With r²SCAN, we obtain for alpha-Mg2GeO4 (at T = 600 K) a κL along a of 2.6 W/mK, a lattice thermal conductivity along the b axis of 4.5 W/mK and a lattice part of the thermal conductivity along c of 4.7 W/mK.
Calculations on CoPtRuO6 in P-31c, no. 163 (at T = 600 K) with r²SCAN+U (remark: metallic, and in good metals electrons carry most of the heat; the lattice part leaves out scattering by electrons, so may be too high) yield a lattice contribution to the thermal conductivity of 4.2 W/mK, a monoisotopic lattice thermal conductivity of 4.2 W/mK, a phonon thermal conductivity for a grain size of 100 nm of 3.4 W/mK, a lattice component of thermal diffusivity of 1.2 mm²/s, a ρc_v of 3.59 MJ/(m³ K) and a heat-capacity-weighted mean anharmonic linewidth relative to frequency (%) of 2.3.
With r²SCAN+U, we obtain for double perovskite La2CoPtO6 (at T = 300 K) a lattice contribution to the thermal conductivity of 4.7 W/mK, a monoisotopic lattice thermal conductivity of 4.7 W/mK, a phonon thermal conductivity for a grain size of 100 nm of 3.2 W/mK, a lattice component of thermal diffusivity of 1.7 mm²/s, a ρc_v of 2.68 MJ/(m³ K) and a heat-capacity-weighted mean anharmonic linewidth relative to frequency (%) of 2.4.
With r²SCAN+rVV10, we obtain for In4GeSb2Te in I-42m, no. 121 (at T = 300 K) a κL along a of 6.3 W/mK, a lattice thermal conductivity along the b axis of 6.3 W/mK and a lattice part of the thermal conductivity along c of 5.6 W/mK.
With r²SCAN, we obtain for MgZnS2 in Pmn21, no. 31 (at T = 300 K) a lattice contribution to the thermal conductivity of 15 W/mK, a monoisotopic lattice thermal conductivity of 16 W/mK, a phonon thermal conductivity for a grain size of 100 nm of 7.2 W/mK, a lattice component of thermal diffusivity of 8.5 mm²/s, a ρc_v of 1.75 MJ/(m³ K) and a heat-capacity-weighted mean anharmonic linewidth relative to frequency (%) of 1.1.
With r²SCAN, we obtain for Cu3MoS4 in P-43m (at 600 K) (remark: metallic, and in good metals electrons carry most of the heat; the lattice part leaves out scattering by electrons, so may be too high) a lattice contribution to the thermal conductivity of 1.5 W/mK, a monoisotopic lattice thermal conductivity of 1.5 W/mK, a phonon thermal conductivity for a grain size of 100 nm of 1.2 W/mK, a lattice component of thermal diffusivity of 0.74 mm²/s, a ρc_v of 1.99 MJ/(m³ K) and a heat-capacity-weighted mean anharmonic linewidth relative to frequency (%) of 6.6.
Calculations on GeS2 in I-42d, no. 122 (at T = 300 K) with r²SCAN yield a κL along a of 6.5 W/mK, a lattice thermal conductivity along the b axis of 6.5 W/mK and a lattice part of the thermal conductivity along c of 9.0 W/mK.
Calculations on MnB4 in Pnnm, no. 58 (at T = 600 K) with r²SCAN (remark: metallic, and in good metals electrons carry most of the heat; by PBEsol, their part is 20 W/(m K) at 300 K; the lattice part leaves out scattering by electrons, so may be too high) yield a lattice contribution to the thermal conductivity of 27 W/mK, a monoisotopic lattice thermal conductivity of 28 W/mK, a phonon thermal conductivity for a grain size of 100 nm of 18 W/mK, a lattice component of thermal diffusivity of 5.5 mm²/s, a ρc_v of 4.85 MJ/(m³ K) and a heat-capacity-weighted mean anharmonic linewidth relative to frequency (%) of 0.93.